First-principles data

Hf2Au8Zn (Immm), (001) surface, 12.7 Å film | r2SCAN (remark: doubtful) | DOS near EF (about ±0.2 eV) 0.374 states/eV per atom